Computed values

free-standing Hf₀.₅Zr₀.₅O₂ slab (parent phase: polar orthorhombic Pca21, orientation: (111), cation layers: 5), polar axis c, Hf and Zr in alternate planes, at +1.5% biaxial strain, with 1 × (OH⁻ added on the positive face and H⁺ added on the negative face) per 47 Å² cell / r2SCAN+rVV10 (remark: not checked against measurements) / average bond distance in metal layer 1 counting from the positively polarised surface: 2.138 Å / average bond distance in metal layer 2 counting from the positively polarised surface: 2.146 Å / average bond distance in metal layer 3 counting from the positively polarised surface: 2.148 Å / average bond distance in metal layer 4 counting from the positively polarised surface: 2.147 Å / average bond distance in metal layer 5 counting from the positively polarised surface: 2.127 Å
vacuum-separated HfO₂ (112) slab containing 8 cation planes and constructed from the tetragonal structure (space group P42/nmc), indexed with a = 3.6 Å, b = 3.6 Å, c = 5.2 Å, 3 × (O → 2 F) per 36 Å² surface cell on each side / r2SCAN+rVV10 (remark: not checked against measurements; the film left that phase as it relaxed, and what it became depends on the search) / mean cation–anion bond length in cation layer 1 (numbered from the surface, average of the two faces): 2.043 Å / mean cation–anion bond length in cation layer 2 (numbered from the surface, average of the two faces): 2.119 Å / mean cation–anion bond length in cation layer 3 (numbered from the surface, average of the two faces): 2.143 Å / mean cation–anion bond length in cation layer 4 (numbered from the surface, average of the two faces): 2.102 Å
freestanding ZrO₂ membrane with (010) faces and 6 cation layers, derived from the monoclinic P21/c polymorph, NH substituted for O on both faces, 2 per face per 27 Å² cell / r2SCAN+rVV10 (remark: not checked against measurements) / mean cation–anion bond length in cation layer 1 (numbered from the surface, average of the two faces): 2.125 Å / mean cation–anion bond length in cation layer 2 (numbered from the surface, average of the two faces): 2.163 Å / mean cation–anion bond length in cation layer 3 (numbered from the surface, average of the two faces): 2.140 Å